crystal; functional; remark; result; experimental value
PbTe (100) [Fm3̄m]/Ge (100) [Fd3̄m] interface; r2SCAN+rVV10 with dielectric-dependent hybrid r2SCAN band edges; this method missed its lab check; "VBO (film relative to the substrate) -0.80 eV; CBO (film relative to the substrate) -1.00 eV"; the interface of Ge with PbTe: valence band offset = 0.35 eV (in size, (110) face, amorphous Ge overlayer, staggered gaps, photoemission)
PtS₂ monolayer on a TiSe₂ electrode; r2SCAN+rVV10; -; "work of adhesion W_adh for rigid separation 0.328 J/m2; vertical separation dz at the interface 2.991 Å; work function Φ of the contact 5.526 eV; change in vacuum level upon adsorption of the 2D material 0.011 eV"; -